## ScCo2 (space group Fd-3m), (100) surface, ending in half a plane of Co over Sc
DFT-r2SCAN results
azimuthally averaged tensile surface stress: 2.7 N/m